wurtzite ZnO (P63mc), Sb on Zn's site, charge +2, spin 1/2, about C3v symmetry, nucleus: O with 1 Sb at 1.99 Å and 3 Zn at 2.08 to 2.10 Å, 1.99 Å from the atom with the most spin, mean of 3 alike by DD-PBE0 on HSE06 geometries (remark: this charge is never the stable one) => a_iso(¹⁷O) -128 MHz, electron–nuclear dipolar coupling constant T for ¹⁷O (A∥ = A_iso + 2T) -25.1 MHz, ¹⁷O quadrupolar coupling constant CQ -3.81 MHz, net spin within the atom's Voronoi cell 0.149 electrons
SiCl4 on θ = 0.25 ML O (hcp hollows, 2×2) on Ru(0001), undissociated, 0.99 molecules/nm² by rev-vdW-DF2 (remark: at best metastable, as a reacted form is lower in r2SCAN+rVV10) => shortest Cl-Ru bond length between adsorbate and surface 2.62 Å
a-In–Ga–Zn–O with cation ratio In:Ga:Zn = 4:2:3, In atom (bonded to 4 O at 2.04 to 2.12 Å), pristine structure from quench run 2 by r²SCAN with semicore states (remark: such values missed their lab check, which had only other elements; a learned potential made the glass) => ¹¹⁵In nuclear quadrupole coupling constant (C_Q) -286 MHz
bare C54-TiSi2(001) slab, bis(dimethylamino)dimethylsilane adsorbed, cell footprint 1.57 nm², gas pressure set to 10 Pa by transition-state theory on r²SCAN+rVV10 (remark: not checked against measurements; the slab has a lower form) => log10 of the equilibrium site occupancy (fraction of sites) by the intact molecule at 250 °C, neglecting reactions -3.9